Calculated properties

[r2SCAN+rVV10] brannerite-type MgV2O6: formation energy = -2.70 eV/atom [experimental value: formation enthalpy -526.19 kcal/mol (298 K)]
[GGA-PBE] La5Si3 in #140: formation energy = -0.60 eV/atom
[PET-OMat (a learned potential that was trained on PBE), at its own relaxed structure and not DFT's] NaBO2 in R-3c: formation energy = -2.26 eV/atom [experimental value: formation enthalpy -977 kJ/mol (298 K)]
[rev-vdW-DF2] orthorhombic LaRhO3: formation energy = -2.31 eV/atom
[MACE-MPA-0 (a learned potential that was trained on PBE), at its own relaxed structure and not DFT's] TaFe2 in #194: formation energy = -0.20 eV/atom [experimental value: formation enthalpy -13.8 kcal/mol (298 K)]
[BEEF-vdW, with its ensemble's spread] MnP-type PdGe: formation energy = -0.39 eV/atom
[RPA] rock-salt SnTe in Fm-3m, on the r2SCAN+rVV10 structure (remark: from white Sn): formation energy = -0.30 eV/atom [experimental value: formation enthalpy -61.9 kJ/mol (298.15 K)]
[MS2] T′-phase Nd2CuO4: formation energy = -2.66 eV/atom